HLE17 predicts that a palladium substitutional on platinum (next to 2 Ga, 8 Pt and 2 Y) in YPt$_6$Ga (space group P4/mmm, No. 123) (1 of 24 replaced) has a density of states within about 0.4 eV of the Fermi energy of 0.549 states/eV per atom.

MS0 gives neutral antisite tellurium on the calcium sublattice in Ca$_3$LaY$_3$Te$_8$ (space group R$\bar{3}$m, No. 166) (calculated in a cell of 30 atoms) (remark: doubtful: the cell, or its vacuum, may be too small for this result) a density of states within about 0.4 eV of the Fermi energy of 0.246 states/eV per atom.